Simulation summary

compound, space group, system, method, remark, formation enthalpy [eV per atom]
WMoTi2CN, "Pmm2, orthorhombic", (2+2) SL, AM05, doubtful: it includes the strain energy of another functional's geometry, -0.6
antiperovskite Li3OCl, -, -, DFT (LDA), doubtful: it includes the strain energy of another functional's geometry, -2.1
Cu3NiCo4, "P2, monoclinic", -, DFT (PBE), -, 0.1
WMoTi2Se2S2, "P3m1, trigonal", (2+2) SL, DFT (PBEsol), -, -0.7